Q: What does ωB97M-V//ωB97X-D3(BJ) give for the gas-phase formation of GeI4 and HCl from GeClI3 and HI by protonolysis?
A: The ΔH of reaction at 298 K is -8.5 kJ mol⁻¹, the Gibbs free energy of the products relative to the reactants at 100 °C and 1 bar is -1.7 kJ mol⁻¹, the Gibbs free energy of the products relative to the reactants at 200 °C and 1 bar is 0.6 kJ mol⁻¹, the Gibbs free energy of the products relative to the reactants at 300 °C and 1 bar is 2.9 kJ mol⁻¹ and the Gibbs free energy of the products relative to the reactants at 400 °C and 1 bar is 5.3 kJ mol⁻¹.